DFT results

With DFT-r2SCAN, we obtain for 151Eu Mössbauer spectroscopy of Eu2B5O9(OH)·H2O (P1) an average isomer shift relative to EuF3 of -14.6 mm/s. Calculations on 151Eu Mössbauer spectroscopy of Eu4MgTi3O12 (P-1) with DFT-r2SCAN yield an average isomer shift relative to EuF3 of -6.0 mm/s. With r²SCAN+rVV10, we obtain for 151Eu Mössbauer spectroscopy of Eu3O(OH)4 (P-3m1) an average isomer shift relative to EuF3 of -11.0 mm/s. With r²SCAN+rVV10, we obtain for 151Eu Mössbauer spectroscopy of Eu4P2I3 (P-3m1) an average isomer shift relative to EuF3 of -8.4 mm/s. With DFT-r2SCAN, we obtain for 151Eu Mössbauer spectroscopy of Eu3Rh (Pnma) an average isomer shift relative to EuF3 of -4.1 mm/s. With DFT-r2SCAN, we obtain for 151Eu Mössbauer spectroscopy of Eu5Cr2O12 (C2/m) an average isomer shift relative to EuF3 of 1.4 mm/s. Calculations on 151Eu Mössbauer spectroscopy of Eu2AuGe3 (Fmmm) with DFT-r2SCAN yield an average isomer shift relative to EuF3 of -10.3 mm/s. Calculations on the 151Eu Mössbauer spectrum of Ba2EuNpO6 (P-1) with DFT-r2SCAN yield an average isomer shift relative to EuF3 of -4.0 mm/s. With DFT-r2SCAN, we obtain for the 151Eu Mössbauer spectrum of Eu2Ni12P7 (P-6) an average isomer shift relative to EuF3 of -5.9 mm/s. With DFT-r2SCAN, we obtain for 151Eu Mössbauer spectroscopy of Eu3SiO6 (Cmc2_1) an average isomer shift relative to EuF3 of -3.0 mm/s. Calculations on the 151Eu Mössbauer spectrum of Eu3FeO6 (Cmc21) with DFT-r2SCAN yield an average isomer shift relative to EuF3 of 1.5 mm/s. Calculations on 151Eu Mössbauer spectroscopy of Eu7Cl2F12 (P-6) with DFT-r2SCAN yield an average isomer shift relative to EuF3 of -14.6 mm/s. With DFT-r2SCAN, we obtain for 151Eu Mössbauer spectroscopy of Eu3GdAl8 (R3m) an average isomer shift relative to EuF3 of -6.3 mm/s. With r²SCAN+rVV10, we obtain for 151Eu Mössbauer spectroscopy of Eu4Sb2O (I4/mmm) an average isomer shift relative to EuF3 of -9.7 mm/s. With r²SCAN+rVV10, we obtain for 151Eu Mössbauer spectroscopy of Eu3Bi4S9 (Pnma) an average isomer shift relative to EuF3 of -11.7 mm/s. Calculations on 151Eu Mössbauer spectroscopy of Eu2PdZn (Pmc2_1) with DFT-r2SCAN yield an average isomer shift relative to EuF3 of -6.1 mm/s. Calculations on 151Eu Mössbauer spectroscopy of PbEu3I8 (P3m1) with r²SCAN+rVV10 yield an average isomer shift relative to EuF3 of -13.2 mm/s. Calculations on the 151Eu Mössbauer spectrum of Eu2RhCuIn4 (Amm2) with DFT-r2SCAN yield an average isomer shift relative to EuF3 of -8.3 mm/s. With DFT-r2SCAN, we obtain for 151Eu Mössbauer spectroscopy of EuTeO4 (P2) an average isomer shift relative to EuF3 of -4.0 mm/s. With DFT-r2SCAN, we obtain for 151Eu Mössbauer spectroscopy of Eu2OCl3 (C2/m) an average isomer shift relative to EuF3 of -5.9 mm/s. Calculations on 151Eu Mössbauer spectroscopy of Eu3MgTa2O9 (P-3m1) with DFT-r2SCAN yield an average isomer shift relative to EuF3 of -14.3 mm/s. Calculations on 151Eu Mössbauer spectroscopy of Eu2RhH7 (C2/c) with DFT-r2SCAN yield an average isomer shift relative to EuF3 of -10.8 mm/s. With DFT-r2SCAN, we obtain for 151Eu Mössbauer spectroscopy of Eu2RhPdGa4 (Amm2) an average isomer shift relative to EuF3 of -7.5 mm/s. With DFT-r2SCAN, we obtain for 151Eu Mössbauer spectroscopy of Eu6CrSi2S14 (P3) an average isomer shift relative to EuF3 of -5.1 mm/s. With DFT-r2SCAN, we obtain for the 151Eu Mössbauer spectrum of KEuGe2O6 (C2/c) an average isomer shift relative to EuF3 of 1.7 mm/s. Calculations on 151Eu Mössbauer spectroscopy of Eu2RhIrSn4 (Amm2) with DFT-r2SCAN yield an average isomer shift relative to EuF3 of -8.9 mm/s. With DFT-r2SCAN, we obtain for 151Eu Mössbauer spectroscopy of Eu2TiSbO7 (Ima2) an average isomer shift relative to EuF3 of -6.0 mm/s. With DFT-r2SCAN, we obtain for the 151Eu Mössbauer spectrum of Eu2Zn2As3 (C2/m) an average isomer shift relative to EuF3 of -10.3 mm/s. With r²SCAN+rVV10, we obtain for the 151Eu Mössbauer spectrum of Eu2CdP2 (Cmc21) an average isomer shift relative to EuF3 of -9.7 mm/s. Calculations on 151Eu Mössbauer spectroscopy of Eu3TiO6 (Cmc2_1) with DFT-r2SCAN yield an average isomer shift relative to EuF3 of -3.0 mm/s.